{"formula": "VNi5In intermetallic", "sg": "No. 123", "xc": "r2SCAN meta-GGA", "bulk modulus [GPa]": 162}
{"formula": "Ba5GeBi2", "sg": "Pnma", "xc": "r2SCAN+rVV10", "nearest neighbours (Ba–Ge) [Å]": 3.23, "nearest neighbours (Ba–Bi) [Å]": 3.60}
{"formula": "YGaSn", "sg": "I41md", "xc": "r2SCAN meta-GGA", "interband ε2 (3 eV)": 16, "interband ε2 (5 eV)": 8.4}
{"formula": "Ag3TeS4", "sg": "No. 121", "xc": "r2SCAN+rVV10", "reflectance (450 nm) [%]": 32, "reflectance (550 nm) [%]": 34, "reflectance (633 nm) [%]": 32, "reflectance (650 nm) [%]": 33}